Computed values

## triclinic BaFeC2O6 [P-1]
r²SCAN+U results
bulk modulus K: 74 GPa

## monoclinic (NH4)2SrFe(CN)6 [P2_1/c]
r²SCAN+rVV10 results
C46: -0.2 GPa

## orthorhombic RhNb14Ta [Cmmm]
r²SCAN results
CIELAB lightness: 82
redness (a*): 1
b* value: 4
CIELAB chroma C*: 4

## triclinic Cr4OF11 [P1]
r²SCAN+U results
Weiss temperature: 546 K

## Na2UO4 [Pccn]
HSE results
computed direct band gap: 4.03 eV
computed band gap with SOC: 3.37 eV
computed spin-orbit-corrected direct band-gap energy: 3.37 eV

## CsFe2PdCl8 [C2/m]
r²SCAN+U+rVV10 results
cesium 5p occupation number per atom: 6.0
occupied Cs 5p band center relative to the valence band maximum: -7.64 eV
iron 3d occupation number per atom: 5.9
occupied Fe 3d band center relative to the valence band maximum: -6.58 eV
palladium 4d occupation number per atom: 9.0
occupied Pd 4d band center relative to the valence band maximum: -1.38 eV

## C6H15ClN2O [P21]
r²SCAN+rVV10 results
me* (DOS): 7.7 m_e
Nc at 300 K: 5.4e+20 cm^-3
energy difference between the first and second conduction bands: 0.19 eV
valence-band hole effective mass: 21 m_e
mdh*: 12 m_e
VB effective density of states at 300 K: 1e+21 cm^-3

## CaLaCo2 [Amm2]
r²SCAN results
Ca 3d contribution to N(EF) in states per eV per Ca atom: 0.19
La 5d contribution to N(EF) in states per eV per La atom: 0.37
La 4f contribution to N(EF) in states per eV per La atom: 0.052
Co 3d contribution to N(EF) in states per eV per Co atom: 0.39

## AgInSeS [I212121]
r²SCAN + spin-orbit coupling results
magnitude of the valence-band spin splitting: 4 meV
valence-band spin-splitting strength αv: 0.14 eV Å
magnitude of the conduction-band spin splitting: 0.00 meV
spin-splitting coefficient α for conduction electrons: 0.09 eV Å

## monoclinic C8H12N2O2 [P2_1/c]
r²SCAN results
r²SCAN bandgap excluding SOC: 2.66 eV

## Rb2Mn(SO4)2·6H2O [P21/c]
r²SCAN+U results
effective mass of holes at 9° to the a-axis: 31 m_e

## rhombohedral La8Sb3AsTe4 [R-3m]
r²SCAN+rVV10 results
occupied Sb 5p band center relative to the Fermi level: -2.43 eV
arsenic 4s occupation number per atom: 1.5
occupied As 4s band center relative to the Fermi level: -10.60 eV
arsenic 4p occupation number per atom: 3.8
occupied As 4p band center relative to the Fermi level: -2.62 eV
tellurium 5s occupation number per atom: 1.6

## orthorhombic AlZn2Ru [Immm]
r²SCAN results
ε″ (interband, 0.5 eV): 1.4
ε″ (interband, 0.75 eV): 2.6
ε″ (interband, 1 eV): 5.5
ε″ (interband, 1.25 eV): 12
ε″ (interband, 1.5 eV): 17
ε″ (interband, 2 eV): 17

## rhombohedral HfSm3K3S8 [R-3m]
HSE results
remark: 4f levels left out
computed direct band gap: 2.79 eV
computed band gap with SOC: 2.73 eV
computed spin-orbit-corrected direct band-gap energy: 2.73 eV

## Ni2VTeSe2 [P21/m]
r²SCAN+rVV10 results
largest sphere-integrated spin magnetisation: 1.05 Bohr magnetons

## orthorhombic Au5LaSi2 [Immm]
r²SCAN results
ε′(633 nm): -3.3
optical dielectric constant (imaginary part, 633 nm): 18

## ScAg3Au [Cm]
r²SCAN results
nearest-neighbour Sc–Au distance: 2.85 Å
distance between nearest silver atoms: 2.89 Å

## Mg3AuIn [C2/m]
r²SCAN results
V/N: 21.5 A^3/atom

## Na2NpO3 [C2/m]
r²SCAN+U results
V/N: 14.2 A^3/atom

## orthorhombic ZnRh3Ca3 [Cmcm]
r²SCAN results
reflectance at 450 nm: 52 %
reflectance at 550 nm: 53 %
reflectance at 633 nm: 54 %
reflectance at 650 nm: 55 %

## monoclinic Mn2CoBa3O9 [C2/m]
r²SCAN+U results
splitting between the top valence band and the next same-spin band: 0.05 eV

## orthorhombic OsHo3 [Pnma]
r²SCAN results
ε′(633 nm): 3.7
optical dielectric constant (imaginary part, 633 nm): 21

## SiAs2 [C2/m]
r²SCAN+rVV10 results
in-plane electron effective mass: 0.26 m_e
me* (DOS): 0.67 m_e
Nc at 300 K: 1.4e+19 cm^-3
energy difference between the first and second conduction bands: 0.78 eV
valence-band hole effective mass: 0.45 m_e
in-plane hole effective mass m*h,∥: 1.0 m_e

## tetragonal ZnNi4Y2P3 [P-4m2]
r²SCAN results
shear modulus G: 70.0 GPa
elastic modulus: 182 GPa
Poisson's ratio σ: 0.30
mass per unit volume: 6.64 g/cm^3
inverse volume compressibility: 153 GPa
elastic anisotropy (universal index): 0.39